Crystal  System  Method  Remark  Result
cubic GaAs  complex of a tellurium-for-arsenic substitution and a gallium antisite on the arsenic site, charge -1, atom: Te with 4 Ga at 2.64 to 2.74 Å, part of the defect  r²SCAN  -  Bader charge of Te (ground state) -0.49 e
clean β-Ga2O3(010) surface  surface Ga atom (bonded to 4 O, and to N of the adsorbate; 0.2 Å below the adsorbate-free surface's top heavy atom) beside reacted SiMe2(NMe2)2 (split into C4H12NSi (on Ga and O) and C2H6N (on Ga)), at a coverage of 0.73/nm²  PBEsol ΔSCF on r2SCAN+rVV10 geometries  its lab check passed, but had no case like this; the surface is metastable, as it has a lower form; its calibration, in a metal, may not carry over; other products may be lower  core-level Ga 2p3/2 binding energy (from the vacuum level of the adsorbate-free surface, calibrated to one measured line) 1122.95 eV
amorphous indium zinc oxide with an atomic In:Zn ratio of 5:1  O atom (neighbours Zn at 1.97 Å (which has 4 O), In at 2.12 Å (6 O), In at 2.21 Å (6 O), In at 2.29 Å (3 O); 3.16 Å from the defect) at an O vacancy (charge 0; the missing O was bonded to 3 In; nearest metals In at 1.6 Å, In at 1.9 Å, In at 2.1 Å, In at 3.6 Å and In at 3.6 Å)  LAK ΔSCF on r2SCAN geometries  not checked against measurements; a learned potential made the glass  core-level O 1s binding-energy shift (relative to its element's mean in the defect-free film) 0.58 eV
octafluorocyclobutane adsorbed on amorphous HfO2 with 6.7 F per nm²  coverage 0.84 per nm², intact  r2SCAN+rVV10  one small patch, and a learned potential made the glass; the surface is metastable, as it has a lower form  net Bader charge on the adsorbate -0.03 e; vacuum level shift on adsorption -0.37 eV